{"compound": "Ce1 Cl8 Na2 U1", "space_group": "P2/m", "method": "r²SCAN+U", "size of the spin moment per cerium atom with spin-orbit interaction included [Bohr magnetons]": 0.98, "size of the spin moment per uranium atom with spin-orbit interaction included [Bohr magnetons]": 2.58, "total ms (with SOC) [μB per formula unit]": 3.89}
{"compound": "Li3 Sc3 Se8 U1", "space_group": "R3̄m", "method": "r2SCAN meta-GGA", "size of the spin moment per uranium atom with spin-orbit interaction included [Bohr magnetons]": 1.79}
{"compound": "Co1 Ge2 Hf1", "space_group": "P4/nmm", "method": "r2SCAN meta-GGA", "size of the spin moment per cobalt atom with spin-orbit interaction included [Bohr magnetons]": 0.90}
{"compound": "Ba2MnTe3", "space_group": "Cmcm", "method": "r²SCAN+rVV10", "size of the spin moment per manganese atom with spin-orbit interaction included [Bohr magnetons]": 4.31}